GFN1-xTB (tight binding) gives Ga6Al2P7As in P3m1, #156 (biaxial ε∥ = +0.75%, (0001) plane) a strain energy of 1.196 meV per atom and an average in-plane stress (tensile positive) of 1.124 GPa.
PET-OMAD-S+D3(BJ) (machine-learned potential) gives BiSbTe3 in Pmc21 (+1.6% biaxial strain in the (001) plane) a strain energy of 3.112 meV per atom and an average in-plane stress (tensile positive) of 1.038 GPa.